DFT results

Crystal, Space group, Case, Theory, Remark, Result, experiment
clean W(110) surface, -, "MoO2Cl2 adsorbed on a full inhibitor layer of acetylacetone (enol) (bound by Hacac → C5H7O2* + ½ H2; 2.7 per nm²), 1.48 nm² periodic slab, gas held at 10 Pa", transition-state theory on r2SCAN+rVV10, not checked against measurements; it binds more strongly between the inhibitors; with estimated vibrations, "log10(equilibrium coverage) of the molecularly adsorbed species at 400 °C, as a fraction of sites and with reactions neglected -8.5", -
gas-phase dissociative ionization e⁻ + Pd(acac) → Pd⁺ + acac + 2 e⁻, -, acac: acetylacetonato, PBE0-D3(BJ)//ωB97X-D3(BJ), not checked against measurements, thermochemical threshold E_th(0 K) 10.91 eV, -
gallium monoarsenide (GaAs), "F-43m, No. 216", "O on As's site at the Ga core of the 30° Shockley partial, Burgers vector 1/6⟨112⟩, line along ⟨110⟩, glide plane (111), core structure: glide set, with its core atoms paired along the line, one defect per 16.0 Å of line", HSE06 on r2SCAN geometries, "the same calculation in r2SCAN missed its lab check in Si; includes the potential of a charged line, which depends on the cell", "defect–dislocation binding energy for q = +1, positive for attraction 0.98 eV; defect–dislocation binding energy for q = -1, positive for attraction 0.80 eV", -
"free-standing Hf0.5Zr0.5O2 slab (parent phase: monoclinic P21/c, orientation: (110), cation layers: 8)", -, "alternating Hf and Zr planes, 3 O replaced by NH per 38 Å² cell on each surface", HSE06 on r2SCAN+rVV10 geometries, not checked against measurements; sensitive to the arrangement of H; the k-mesh can miss a band edge, E_ea relative to the bulk conduction-band edge (mean of both sides) 0.59 eV, -
the reaction CH3CH* → CH3C* + H* on Al/Ni-terminated NiAl(110), -, -, harmonic transition-state theory on r2SCAN+rVV10//rev-vdW-DF2, the same calculation in rev-vdW-DF2 missed its lab check on barriers, "log10(k_f/s⁻¹) at 200 °C 10.8; log10(k_f/s⁻¹) at 300 °C 11.3; log10(k_f/s⁻¹) at 400 °C 11.6; log10 k_b (s⁻¹ per site, unit coverages) at 300 °C 6.3", -
a free-standing (101) film of 16 cation layers cut from polar orthorhombic (Pca21) ZrO2, -, "polar axis c, bare, faces named by its polarization as cut", r2SCAN+rVV10, "not checked against measurements; the film left that phase as it relaxed, and what it became depends on the search", slab energy in excess of the bulk crystal divided by the total area of both surfaces 2.134 J/m²; ΔE vs. bulk monoclinic (P21/c) 343.4 meV per cation; electron potential energy in vacuum outside the positive polar surface minus that outside the negative one 0.00 eV, -
clean Rh(111) surface, -, "N atom (bonded to 3 H, and to Rh of the surface) of intact adsorbed NH3, surface coverage 1.01 nm⁻²", r2SCAN ΔSCF on r2SCAN+rVV10 geometries, -, "E_B(N 1s) (E_F = 0, calibrated to one experimental line) 400.04 eV", -
SF6 adsorbed on a free monolayer of MoS2, -, "coverage 0.72 per nm², intact", r2SCAN+rVV10, not checked against measurements, adsorbate binding energy E_b (more negative = stronger binding) -0.22 eV, -
gas-phase dissociation Fe(allyl)⁺ → Fe + allyl⁺, -, -, ωB97M-V//ωB97X-D3(BJ), not checked against measurements; a ground state's spin is unsure; spin-contaminated, dissociation energy at 0 K 2.73 eV, -
α-Al2O3, R-3c, "Ga on Al's site, net spin 1 μB at charge -1 and 0 μB at charge -2", r²SCAN, one charge is never the lowest (negative U); this method missed its lab check, transition level ε(-/2-) measured from the VBM 6.45 eV; transition level ε(-/2-) measured down from the CBM 0.70 eV, -
rutile TiO2 codoped with 1 Ca_Ti and 2 Ta_Ti per 8 f.u., -, "most stable configuration found, cell and ions fully relaxed, Cm symmetry, ideal rutile axes (a ≤ b)", r2SCAN+rVV10, "not checked against measurements; the cell is polar, so this may be a frozen ferroelectric's response; undoped rutile TiO2 comes out much too soft; includes local shifts around the defects", P_ion (formal charges) 11.8 μC/cm², -
gas-phase reaction As(NH2)3 → As(NH2)2 + NH2, -, -, a collision-limit estimate on ωB97M(2)//PBE0-D3(BJ), not checked against measurements, log10 of an upper bound on the high-pressure rate constant in s⁻¹ at 200 °C -14.6; log10 of an upper bound on the high-pressure rate constant in s⁻¹ at 300 °C -8.8; log10 of an upper bound on the high-pressure rate constant in s⁻¹ at 400 °C -4.8, -
amorphous SiO2 with a surface concentration of 1.4 free –OH sites/nm², -, "etch step (*O)3SiF + HF(g) + HF(g) → (*O)2SiF2 + *OH + HF(g) (HF breaking the Si-O back bond, with a second HF as the proton's relay), 1.45 nm² slab cell, reaction at the Si with starting bonds of 1.58 Å to F and 1.62, 1.64 and 1.66 Å to O, of which the 1.66 Å one is cleaved", rev-vdW-DF2//r2SCAN+rVV10, "r2SCAN+rVV10 missed its lab check on barriers; one patch of a glass that a learned potential made; one site of one small amorphous model; the surface is metastable, as it has a lower form", barrier height relative to the separated reactants -0.24 eV; E(TS) − E(adsorbed products) 1.65 eV, -
AlCl3 adsorbate on a clean InP(110) substrate, -, associative (non-dissociative) adsorption at 0.68 nm⁻², r2SCAN+rVV10, this method missed its lab check, binding energy relative to ½ Al2Cl6 (negative = more stable than ½ Al2Cl6) -1.67 eV, -
clean C54 TiSi2(001) surface, -, "Ta atom (in Cl4Ta; bonded to 4 Cl, and to 2 Si and 2 Ti of the surface) of reacted TaCl5 (split into Cl4Ta (on Si and Ti) and Cl (on Ti)), surface coverage 0.64 nm⁻²", r2SCAN on r2SCAN+rVV10 geometries, "the thin slab distorts; the surface is metastable, as it has a lower form; other products may be lower", "Bader effective charge of tantalum in the ground state 1.42 e; Ta Bader charge (core-hole state, incl. hole charge) 0.85 e; number of electrons gained by the adsorbate on core-hole formation from Bader analysis, which overestimates the charge transfer 1.41", -
reaction Al(hfac)I2* → Al(hfac)I* + I* on Al-terminated θ-CuAl2(001), -, hfac: hexafluoroacetylacetonate, optB88-vdW//rev-vdW-DF2, this method puts whole depositions too far uphill; an adsorbate has partly split, ΔE_r (each adsorbed species calculated separately) -0.20 eV, -
gaseous B(OiPr), -, name: isopropoxoboron, ωB97M-V without VV10//ωB97X-D3(BJ), not checked against measurements, orientationally averaged static electronic polarizability 9.13 Å³, -
rutile TiO2 codoped with 1 Al_Ti and 1 Ta_Ti per 8 f.u., -, "most stable candidate in the search, -2% biaxially strained (001) layer with monoclinic Cm symmetry", r2SCAN+rVV10, not checked against measurements, calculated bandgap energy 2.4 eV, -
ruthenium monoaluminide (RuAl), "Pm-3m, No. 221", "Cl trapped at a vacancy of Al, Cl coordinated by 8 Ru and 6 Al, vacancy formation energy included, Cl referenced to Cl2 gas and removed Al to elemental Al", PBEsol on rescaled r2SCAN geometries, not checked against measurements, energy of solution ΔE_sol (ZPE not included) 3.82 eV; dissolution energy with r2SCAN zero-point correction 3.84 eV, -
Si dangling bond (backed by three N) near the interface of SiO2 on Si3N4 (model 2), -, at a depth of 5.4 Å in amorphous Si3N4 from interface 1, r²SCAN, one site in one model; a metastable level in HSE06; the same calculation in HSE06 missed its lab check, "trap energy E_T − E_V for the +1/0 transition, with respect to the a-Si3N4 valence band 1.04 eV", -
clean Mo(110) surface, -, "MoOCl4 adsorbed on a full inhibitor layer of aniline (bound by aniline → C6H6N* + ½ H2; 2.6 per nm²), 1.54 nm² periodic slab, gas held at 10 Pa", transition-state theory on r2SCAN+rVV10, "not checked against measurements; each molecule is taken to wait as the bound ion; the adsorbed precursor is ionized, so this holds only at about one per cell; with estimated vibrations", "log10(equilibrium coverage) of the molecularly adsorbed species at 400 °C, as a fraction of sites and with reactions neglected 0.0", -
atomic N adlayer on Si-terminated CoSi2(111), -, 1.12 nm² of surface per periodic cell, rev-vdW-DF2, the surface itself rearranges; at best metastable in rev-vdW-DF2; lies above a mixture of thinner and denser layers in rev-vdW-DF2, work function at an adsorbate density of 5.4 nm⁻² 5.10 eV; average net Bader charge on each adsorbate at 5.4 nm^-2 -1.95 e, -
amorphous In2O3, -, "O atom (neighbours In at 2.11 Å (which has 5 O), In at 2.13 Å (6 O), In at 2.16 Å (6 O), In at 2.44 Å (5 O)), defect-free, quenched sample 4, 1 eV broadening, energy scale calibrated to ZnO's measured peak", r2SCAN with a full core hole, not checked against measurements; a learned potential made the glass, peak absorption cross section at the oxygen K edge (1st peak out of 2) 1.36 Mb; O K-edge XAS intensity at the top of peak 2 of 2 (as a cross section) 0.71 Mb, -
"Si(100)-(2×1), with one H on each dimer atom", -, "etch step (*Si)2(*SiH)SnF + HF(g) + H2O(g) → (*Si)2SnF2 + *SiH2 + H2O(g) (HF breaking the Sn-Si dimer bond, with H2O as the proton's relay; Sn in place of the reacting Si atom), 1.18 nm² cell", transition-state theory on HSE06-D3(BJ)//r2SCAN+rVV10, r2SCAN+rVV10 missed its lab check on barriers, log₁₀ of the surface reaction rate constant k (s⁻¹) from the adsorbed state at 25 °C -10.3; log₁₀ of the surface reaction rate constant k (s⁻¹) from the adsorbed state at 250 °C -0.7; log₁₀ of the surface reaction rate constant k (s⁻¹) from the adsorbed state at 600 °C 4.4, -
"TiN(111), with a full layer of O in the places of the next N, and H on one O in three", -, "O atom (in O2; bonded to O, and to Ti of the surface; one of 2 alike) of reacted O3 (split into O (on Ti) and O2 (on Ti)), coverage 1.08 per nm²", PBEsol ΔSCF on r2SCAN+rVV10 geometries, not checked against measurements; an idealized termination; other products may be lower, "O 1s binding energy shift relative to O bonded to O in gas-phase O3, after adding the work function of the adsorbate-free surface -6.69 eV", -
TaC, Fm-3m, "(110) surface, 15.8 Å slab, with a stepped cut in a cell of 4.46 × 6.31 Å", r²SCAN, may depend on the slab's thickness; r2SCAN probably overstates the clean faces' magnetism, work function Φ 3.7 eV, TaC (Fm-3m): work function 3.8 eV
Ti(NMe2)4 adsorbed on bare amorphous InGaZnO4, -, "coverage 0.86 per nm², intact", HSE06-D3//r2SCAN+rVV10, "not checked against measurements; one small patch, and a learned potential made the glass; at best metastable, as a reacted form is lower in r2SCAN+rVV10", adsorbate binding energy E_b (more negative = stronger binding) -3.37 eV, -
gas-phase electron-impact dissociative ionization e + MoCl2Br2 → MoClBr2⁺ + Cl + 2e, -, -, CCSD(T)//ωB97X-D3(BJ), not checked against measurements; some of this molecule's thresholds have a large triples correction, thermochemical threshold E_th(0 K) 12.12 eV, -
acid hydrolysis of the Si–N bond in the silicon nitride cluster model Si(NHSiH3)2(NH2)-NH2 by H3O⁺ in aqueous solution, -, "extra explicit waters: 3, etchant: 1 M, mechanism: associative", LC-ωPBE-D3(BJ)/SMD//B3LYP-D4, this method missed its lab check; the vibrations don't confirm a saddle, Gibbs free energy of the first transition state (Si-O bond formation) relative to the separated reactants at 25 °C 5.2 kJ/mol, -
D88 Zr5Si3, -, structure optimized with r2SCAN, LAK + Boltzmann transport with a constant mean free path, not checked against measurements, "transverse orbital magnetoresistance ratio averaged over three axes for field times mean free path of 100 T nm 1.5 %; transverse orbital magnetoresistance ratio averaged over three axes for field times mean free path of 1000 T nm 35 %; orbital contribution to the longitudinal magnetoresistance at Bλ = 100 T nm, averaged over x, y and z 0.48 %; orbital contribution to the longitudinal magnetoresistance at Bλ = 1000 T nm, averaged over x, y and z 9.2 %", -
missing copper atom on the C2/m CuAl(001) surface terminated by both aluminum and copper, -, "β = 125° unit cell, ideal cut with the energetically most stable termination", r²SCAN, this method missed its lab check on pure metals' adatoms, "E_m∥, migration barrier in the [0-10] direction 0.73 eV; ΔE_f + ΔE_m for diffusive transport along [0-10], stoichiometric crystal at 300 °C 0.94 eV", -
α-PbO2-type TiO2 co-doped with 1 Al on Ti sites and 1 F on O sites in 8 formula units, -, "stress-free, lowest-energy arrangement identified", r2SCAN+rVV10, this method missed its lab check; these methods wrongly put other TiO2 phases below rutile; the α-PbO2-type cell's phonons weren't tested, energy difference ΔE relative to the rutile structure -11.3 meV per formula unit, -